First-principles data

With Boltzmann equation in the hybrid HSE06, we obtain for tetragonal Ca3Sn2N2 (I4/mmm) a proportion of lattice thermal conductivity due to interband phonon tunnelling at 300 K (Boltzmann transport, HSE06) of 3.38 % and a mean frequency-normalised phonon linewidth at 300 K from HSE06 Boltzmann transport of 2.92 %.
Calculations on tetragonal Al2CS (I-42d) with Boltzmann equation in the hybrid HSE06 yield a proportion of lattice thermal conductivity due to interband phonon tunnelling at 300 K (Boltzmann transport, HSE06) of 0.41 %, a κ_L anisotropy (max/min) at 300 K from the HSE06 phonon BTE of 1.12, a smallest principal value of the HSE06 BTE lattice thermal conductivity tensor at 300 K of 60.30 W/m-K, a mean frequency-normalised phonon linewidth at 300 K from HSE06 Boltzmann transport of 0.30 % and a HSE06 lattice thermal conductivity κ_lat at 300 K, averaged over x, y and z of 62.62 W/m-K.
Calculations on ZnAlSbTe (R3m) with Boltzmann equation in the hybrid HSE06 yield a proportion of lattice thermal conductivity due to interband phonon tunnelling at 300 K (Boltzmann transport, HSE06) of 0.27 %, a κ_L anisotropy (max/min) at 300 K from the HSE06 phonon BTE of 1.12, a smallest principal value of the HSE06 BTE lattice thermal conductivity tensor at 300 K of 14.30 W/m-K, a mean frequency-normalised phonon linewidth at 300 K from HSE06 Boltzmann transport of 0.62 %, an orientationally averaged κ_ph at T = 300 K from the BTE with HSE06 force constants of 15.47 W/m-K and an isotropically averaged κ_ph for 20 nm grains at 300 K at the HSE06 level of 3.28 W/m-K.
As measured, Ga2O3 (C2/m) has a thermal conductivity of 0.2 W/(cm K), or 20 W/(m K) (β). With Boltzmann equation in the hybrid HSE06, we obtain for beta-Ga2O3 a proportion of lattice thermal conductivity due to interband phonon tunnelling at 300 K (Boltzmann transport, HSE06) of 2.02 %, a κ_L anisotropy (max/min) at 300 K from the HSE06 phonon BTE of 1.65, a smallest principal value of the HSE06 BTE lattice thermal conductivity tensor at 300 K of 12.56 W/m-K, a mean frequency-normalised phonon linewidth at 300 K from HSE06 Boltzmann transport of 1.42 % and a HSE06 lattice thermal conductivity κ_lat at 300 K, averaged over x, y and z of 16.35 W/m-K.
Calculations on LiHf2N3 (Cmcm) with Boltzmann equation in the hybrid HSE06 yield a proportion of lattice thermal conductivity due to interband phonon tunnelling at 300 K (Boltzmann transport, HSE06) of 1.97 %, a κ_L anisotropy (max/min) at 300 K from the HSE06 phonon BTE of 2.19, a smallest principal value of the HSE06 BTE lattice thermal conductivity tensor at 300 K of 11.27 W/m-K, a mean frequency-normalised phonon linewidth at 300 K from HSE06 Boltzmann transport of 1.68 % and a HSE06 lattice thermal conductivity κ_lat at 300 K, averaged over x, y and z of 16.2 W/m-K.
With Boltzmann equation in the hybrid HSE06, we obtain for orthorhombic CuNiMnO4 (Imma) a proportion of lattice thermal conductivity due to interband phonon tunnelling at 300 K (Boltzmann transport, HSE06) of 10.05 % and a mean frequency-normalised phonon linewidth at 300 K from HSE06 Boltzmann transport of 3.71 %.
Calculations on triclinic FeV(PO4)2F2 (P-1) with Boltzmann equation in the hybrid HSE06 yield a proportion of lattice thermal conductivity due to interband phonon tunnelling at 300 K (Boltzmann transport, HSE06) of 11.65 % and a mean frequency-normalised phonon linewidth at 300 K from HSE06 Boltzmann transport of 2.89 %.
With Boltzmann equation in the hybrid HSE06, we obtain for InAl2N3 (Cmc21) a proportion of lattice thermal conductivity due to interband phonon tunnelling at 300 K (Boltzmann transport, HSE06) of 0.29 %, a κ_L anisotropy (max/min) at 300 K from the HSE06 phonon BTE of 1.04, a smallest principal value of the HSE06 BTE lattice thermal conductivity tensor at 300 K of 65.69 W/m-K, a mean fractional phonon linewidth ⟨Γ/ω⟩ at T = 300 K from HSE06 of 0.4 % and a HSE06 lattice thermal conductivity κ_lat at 300 K, averaged over x, y and z of 67.41 W/m-K.
Calculations on orthorhombic Zn2InSbN4 (Pmn21) with Boltzmann equation in the hybrid HSE06 yield a proportion of lattice thermal conductivity due to interband phonon tunnelling at 300 K (Boltzmann transport, HSE06) of 0.46 %, a κ_L anisotropy (max/min) at 300 K from the HSE06 phonon BTE of 1.22, a smallest principal value of the HSE06 BTE lattice thermal conductivity tensor at 300 K of 35.92 W/m-K, a mean fractional phonon linewidth ⟨Γ/ω⟩ at T = 300 K from HSE06 of 0.5 % and an orientationally averaged κ_ph at T = 300 K from the BTE with HSE06 force constants of 40.81 W/m-K.
Calculations on monoclinic SnPN3 (P21) with Boltzmann equation in the hybrid HSE06 yield a proportion of lattice thermal conductivity due to interband phonon tunnelling at 300 K (Boltzmann transport, HSE06) of 0.71 %, a κ_L anisotropy (max/min) at 300 K from the HSE06 phonon BTE of 1.44, a smallest principal value of the HSE06 BTE lattice thermal conductivity tensor at 300 K of 10.89 W/m-K, a mean frequency-normalised phonon linewidth at 300 K from HSE06 Boltzmann transport of 1.07 % and a HSE06 lattice thermal conductivity κ_lat at 300 K, averaged over x, y and z of 13.5 W/m-K.
Calculations on rhombohedral MgHgTe2 (R3m) with Boltzmann equation in the hybrid HSE06 yield a proportion of lattice thermal conductivity due to interband phonon tunnelling at 300 K (Boltzmann transport, HSE06) of 2.71 %, a κ_L anisotropy (max/min) at 300 K from the HSE06 phonon BTE of 1.39, a κ_L along the lowest-κ_L direction (HSE06, 300 K) of 2.01 W/m-K, a mean frequency-normalised phonon linewidth at 300 K from HSE06 Boltzmann transport of 4.01 % and an orientationally averaged κ_ph at T = 300 K from the BTE with HSE06 force constants of 2.53 W/m-K.
Calculations on CrSnAsO6 (P42nm) with Boltzmann equation in the hybrid HSE06 yield a proportion of lattice thermal conductivity due to interband phonon tunnelling at 300 K (Boltzmann transport, HSE06) of 1.06 % and a mean frequency-normalised phonon linewidth at 300 K from HSE06 Boltzmann transport of 0.72 %.